Simulation summary

* reaction Ru(cymene)(chd)* → Ru(cyclo[C(C(CH3)2)CHCHC(CH3)CHCH])(chd)* + H* on Ru(0001), chd: 1,3-cyclohexadiene, cymene: p-cymene: harmonic transition-state theory on RPBE//rev-vdW-DF2 common logarithm of the reaction probability per molecule striking the surface from the gas at 300 °C -17.2
* N$_2$H$_4$* → 2 NH$_2$* step on Mo(110) bearing an adlayer of 1.7 (CH$_3$)$_3$CN/nm², slab area 1.75 × 10⁻¹⁴ cm² per cell: harmonic transition-state theory on rev-vdW-DF2 (remark: this method missed its lab check on clean surfaces' barriers; any barrier to entering the layer is left out) log10(s$_r$) at 300 °C, with s$_r$ the reactive sticking coefficient without blocking by the layer 0.0
* the reaction HCOOH* → HCOO* + H* on Rh(111) precovered with 1.9 (Cp) per nm², 1.57 nm² cell: harmonic transition-state theory on rev-vdW-DF2 (remark: this method missed its lab check on clean surfaces' barriers; any barrier to entering the layer is left out) log10(s$_r$) at 300 °C, with s$_r$ the reactive sticking coefficient without blocking by the layer 0.0
* the reaction Ir(MeCp)(cod)* → Ir(cod)* + (MeCp)* on Ir(111) precovered with 0.6 (MeCp) per nm², 1.61 nm² cell, cod: 1,5-cyclooctadiene: harmonic transition-state theory on optB88-vdW//rev-vdW-DF2 (remark: the same calculation in rev-vdW-DF2 missed its lab check on clean surfaces' barriers; any barrier to entering the layer is left out; the saddle is mainly another motion than the bond's breaking; may be too fast, as any rise to the separated fragments isn't counted) log10(s$_r$) at 300 °C, with s$_r$ the reactive sticking coefficient without blocking by the layer -1.8
* the reaction cyclo[CH2CH2CH2CH2CH2CH2]* → cyclo[CH2CH2CH2CH2CH2CH]* + H* on Al-terminated γ-TiAl(110): harmonic transition-state theory on RPBE//rev-vdW-DF2 common logarithm of the reaction probability per molecule striking the surface from the gas at 300 °C -18.6
* the reaction Cu(acac)2* → Cu(acac)* + acac* on Al-terminated θ-CuAl2(001) precovered with 5.5 CH3 per nm², 1.83 nm² cell, acac: acetylacetonate: harmonic transition-state theory on RPBE//rev-vdW-DF2 (remark: the saddle has no imaginary mode on a rigid slab; the surface itself rearranges; the layer rearranges into a higher form than its reference, and a lower one may exist; may be too fast, as any rise to the separated fragments isn't counted) log10(s$_r$) at 300 °C, with s$_r$ the reactive sticking coefficient without blocking by the layer -15.2
* bond cleavage in SiH$_4$* giving SiH$_3$* + H* on Si-terminated C54-TiSi$_2$(111) after preadsorption of 17.6 Ti atoms nm⁻², slab area 1.36 × 10⁻¹⁴ cm² per cell: harmonic transition-state theory on optB88-vdW//rev-vdW-DF2 (remark: the same calculation in rev-vdW-DF2 missed its lab check on clean surfaces' barriers; the program warned about an electronic state; the saddle is mainly another motion than the bond's breaking) common logarithm of the reaction probability per molecule striking the surface from the gas at 300 °C 0.0
* the reaction O2* → 2 O* on Si-terminated tetragonal MoSi2(112) precovered with 12.1 O per nm², 1.24 nm² cell: harmonic transition-state theory on r2SCAN+rVV10//rev-vdW-DF2 (remark: the same calculation in rev-vdW-DF2 missed its lab check on clean surfaces' barriers; the layer has a lower arrangement that the search missed; the surface itself rearranges; the layer rearranges into a higher form than its reference, and a lower one may exist; may include a further rebuilding of the surface; the path may rise further; any barrier to entering the layer is left out; only an estimate, as no saddle converged) log10(s$_r$) at 300 °C, with s$_r$ the reactive sticking coefficient without blocking by the layer 0.0
* the reaction AlH(CH3)F* → AlH(CH3)* + F* on Al/Ir-terminated IrAl(110): harmonic transition-state theory on rev-vdW-DF2 (remark: this method missed its lab check on barriers; the saddle has no imaginary mode on a rigid slab) common logarithm of the reaction probability per molecule striking the surface from the gas at 300 °C 0.0